Calculated properties

With r2SCAN meta-GGA, we obtain for RhRu in R-3m (biaxially strained by -0.75% in the (11-20) plane) (remark: doubtful: the average over energy may be far from the value at the Fermi level itself, and can even change the other way) a mean density of states in a window of roughly ±0.2 eV centred on E_F of 0.975 states/eV per atom.
With DFT (PBEsol), we obtain for molybdenum borocarbide in I-4m2 (biaxially strained by -1% in the (001) plane) a mean density of states in a window of roughly ±0.2 eV centred on E_F of 0.485 states/eV per atom, a strain energy of 2.847 meV per atom and a mean in-plane normal stress in the tension-positive convention of -3.793 GPa.
Calculations on ZrTi5 in P-6m2 (+3% uniaxial strain along [11-20]) with DFT (PBEsol) yield a mean density of states in a window of roughly ±0.2 eV centred on E_F of 1.097 states/eV per atom, a strain energy of 5.300 meV per atom and a uniaxial tensile stress (negative in compression) of 2.619 GPa.
With r2SCAN meta-GGA, we obtain for CCrNRu in P63mc a mean density of states in a window of roughly ±0.2 eV centred on E_F of 0.677 states/eV per atom.
Calculations on RuSi2 in I4/mmm (on the lattice of RuAl2) with DFT (PBE) yield a mean density of states in a window of roughly ±0.2 eV centred on E_F of 0.770 states/eV per atom and an average v_F of 4.495 10⁵ m/s.
Calculations on Cu4In3Sn in Pmm2 with DFT-LDA yield a mean density of states in a window of roughly ±0.2 eV centred on E_F of 0.319 states/eV per atom.
With DFT (PBEsol), we obtain for Co3Cu3Sn2 in R-3m a mean density of states in a window of roughly ±0.2 eV centred on E_F of 1.049 states/eV per atom, a spin polarisation in the vicinity of the Fermi level of -60.95 % and a highest spin magnetic moment among all atomic sites of 1.567 μB.
Calculations on lanthanum monogermanide in Pnma with DFT (PBEsol) yield a mean density of states in a window of roughly ±0.2 eV centred on E_F of 0.855 states/eV per atom.
Calculations on a nanosheet of NbSSe3W with GFN1-xTB (tight binding) yield a mean density of states in a window of roughly ±0.2 eV centred on E_F of 0.711 states/eV per atom.
With GFN1-xTB (tight binding), we obtain for NbS4W in P-6m2 a mean density of states in a window of roughly ±0.2 eV centred on E_F of 0.740 states/eV per atom, a shear modulus (VRH average) of 21.63 GPa, an E_Hill of 57.60 GPa, a single-crystal elastic constant C11 of 153.8 GPa, a single-crystal elastic constant C12 of 41.02 GPa and a single-crystal elastic constant C13 of 14.27 GPa.
Calculations on hcp yttrium in P63/mmc with PBE+SOC yield a mean density of states in a window of roughly ±0.2 eV centred on E_F of 1.982 states/eV per atom and an average v_F of 2.578 10⁵ m/s.
Calculations on ZrMoGeSi3 in Amm2 with DFT (PBEsol) yield a mean density of states in a window of roughly ±0.2 eV centred on E_F of 0.381 states/eV per atom.